Computed values

- rhombohedral Cd4SeTe3 (#160): PBE cell length a 4.616 angstrom, lattice constant c 45.16 angstrom, volumetric mass density 5.450 g/cm^3, average nearest-neighbour interatomic distance 2.798 angstrom, minimum first-shell distance around Te 2.848 angstrom, longest center-to-vertex distance in the Te coordination polyhedron 2.872 angstrom